First-principles data

* TlLa2MnS5 in I4/mcm: DFT-r2SCAN magnetization M 0.44 Bohr magnetons per atom
* monoclinic Sr2MnWO6 in P2_1/c: DFT-PBE magnetization M 0.00 Bohr magnetons per atom
* monoclinic HfClF3 in P2_1/c: r²SCAN+rVV10 magnetization M 0.00 Bohr magnetons per atom
* cubic Li3Ni2Si3 in Pn-3m: DFT-PBE magnetization M 0.00 Bohr magnetons per atom
* orthorhombic Li3TiCl6 in Pmma: DFT-r2SCAN magnetization M 0.00 Bohr magnetons per atom
* tetragonal Cs2CrP2 in P4_2/m: r²SCAN+rVV10 magnetization M 0.00 Bohr magnetons per atom
* monoclinic TlCuAu4S3 in Cc: r²SCAN+rVV10 magnetization M 0.00 Bohr magnetons per atom
* rhombohedral Ba2GdWO6 in R-3: r²SCAN+U (remark: the magnetic order is undecided) magnetization M 0.60 Bohr magnetons per atom
* rhombohedral LiIrF6 in R-3: DFT-PBE magnetization M 0.25 Bohr magnetons per atom
* hexagonal trilithium bismuthide in P6_3/m: DFT-r2SCAN magnetization M 0.00 Bohr magnetons per atom
* cubic CsK2MoF6 in F-43m: r²SCAN+U magnetization M 0.30 Bohr magnetons per atom
* monoclinic K3LiSiS4 in C2: DFT-PBE magnetization M 0.00 Bohr magnetons per atom
* hexagonal SmPdTl in P-62m: DFT-r2SCAN (remark: 4f moments left out) magnetization M 0.00 Bohr magnetons per atom
* hexagonal LaNiTe in P6_3/mmc: DFT-PBE magnetization M 0.00 Bohr magnetons per atom
* VTcI6 in P42/m: r²SCAN+rVV10 magnetization M 0.00 Bohr magnetons per atom
* CaPd4Ti2O13 in P-1: DFT-r2SCAN magnetization M 0.00 Bohr magnetons per atom
* RbP2N3F2 in P31m: DFT-r2SCAN magnetization M 0.00 Bohr magnetons per atom
* Na3SeS2 in P-62m: r²SCAN+rVV10 magnetization M 0.00 Bohr magnetons per atom
* orthorhombic LiMoF4 in Pbcn: r²SCAN+U magnetization M 0.00 Bohr magnetons per atom
* hexagonal IrBe2 in P-62m: DFT-r2SCAN magnetization M 0.00 Bohr magnetons per atom
* tetragonal GdBi2O4Br in P4/mmm: DFT-r2SCAN magnetization M 0.00 Bohr magnetons per atom
* orthorhombic KFe2Se3 in Cmcm: DFT-r2SCAN magnetization M 0.00 Bohr magnetons per atom
* tetragonal rubidium trifluorocadmate in I4/mcm: r²SCAN+rVV10 magnetization M 0.00 Bohr magnetons per atom
* Sc2Ti2IrB5 in Cmcm: DFT-r2SCAN (remark: the magnetic order is undecided) magnetization M 0.06 Bohr magnetons per atom
* tetragonal Be6AsP3 in P4_2/nmc: r²SCAN+rVV10 magnetization M 0.00 Bohr magnetons per atom
* hexagonal HfMo2 in P6_3/mmc: DFT-PBE magnetization M 0.00 Bohr magnetons per atom
* tetragonal BaAuGe2Si in I4mm: DFT-r2SCAN magnetization M 0.00 Bohr magnetons per atom
* monoclinic FeIrGeAs in P2_1/m: DFT-r2SCAN magnetization M 0.00 Bohr magnetons per atom
* monoclinic Be2TcN3 in Cm: DFT-r2SCAN magnetization M 0.00 Bohr magnetons per atom
* Mg2RuH6 in Fm-3m: DFT-r2SCAN magnetization M 0.00 Bohr magnetons per atom
* orthorhombic Rb2AgTaS4 in Fddd: DFT-r2SCAN magnetization M 0.00 Bohr magnetons per atom
* trigonal GdBrCl in P-3m1: r²SCAN+rVV10 magnetization M 2.67 Bohr magnetons per atom